Q: What does PBEsol give for TaNbP₂ in Imm2 (+1.5% biaxial strain in the (001) plane)?
A: The volume is 15.7 Å³/atom.

Task: estimate the MACE-MPA-0 (machine-learned potential) result for TiYAl₂O₆ in P4/mmm (remark: without LO-TO splitting).
Answer: highest zone-center phonon frequency 854 cm-1

Task: estimate the PBE+D3(BJ) result for ReWS₂Se₂ in P3m1 (at 3 GPa).
Answer: computed band gap 0.00 eV

Task: estimate the PBE result for CoFeN₂ in P4̄m2 (+0.8% biaxial strain in the (001) plane) (remark: without LO-TO splitting).
Answer: highest zone-center phonon frequency 646 cm-1

Q: What does PBE give for WMoN2 in Pmm2 (-2.4% uniaxial strain along [001])?
A: The density of states within about 0.2 eV of the Fermi level is 0.504 states/eV per atom and the mean Fermi velocity is 5.608 10⁵ m/s.

Q: What does SCAN give for CuAu-I ordered InGaAs₂ (remark: without LO-TO splitting)?
A: The highest zone-center phonon frequency is 247 cm-1.

Task: estimate the PBE+D3(BJ) result for B₃N₂P in Amm2.
Answer: formation energy -0.28 eV/atom

Task: estimate the MACE-MPA-0 (machine-learned potential) result for Li₂NiW₂O₈ in P1̄ (-1.5% biaxial strain in the (010) plane).
Answer: energy relative to the unstrained cell 3.142 meV/atom and mean in-plane stress, positive in tension -3.072 GPa